Crystal  System  Functional  E_vac − EF [eV]
cubic SrSi₂  (0 0 1)-oriented surface, 4.9 Å slab  r²SCAN  3.33
TiS₂  sheet  DFT-LDA  5.94